{"compound": "C5H4CoNO3P", "space_group": "P21/c", "method": "r2SCAN+rVV10 shifted to the HSE06 gap", "direct absorption onset at α = 1 μm⁻¹ [eV]": 4.02, "calculated offset of the absorption onset above the band gap [eV]": 0.30, "direct absorption onset at α = 10 μm⁻¹ [eV]": 4.28, "linear absorption coefficient (direct transitions, 589 nm) [per μm]": 0.00, "theoretical maximum power conversion efficiency of a 0.5 μm thick solar cell from direct absorption [%]": 0.1}